Formula  System  Method  Remark  Result
amorphous TiO2 with one added W atom  net charge +6, Fermi energy at midgap, cell average over ground-state sites  PBEsol on r2SCAN geometries  not checked against measurements; a learned potential made the glass  incorporation energy with respect to bulk W -5.47 eV; insertion energy relative to an isolated W atom -14.62 eV
amorphous Nb2O5  reaction Nb-O + CH3OH → Nb-OCH3 + H-O of one molecule with one Nb-O bond, at one 3.39 Å bond picked for a low transition state, with the attacked Nb bonded to 5 O, and the leaving O to 2 Nb at angles of 113° and 134° to the bond  rev-vdW-DF2 on r2SCAN+rVV10 geometries  barely checked against measurements; a learned potential made the glass; other bonds change too; probably about 0.2 eV too low, to judge by coupled cluster on molecules; the search is unsure in glasses with a metal; the attacked bond doesn't fully break  activation energy relative to the molecule's lowest-energy state next to the bond 0.29 eV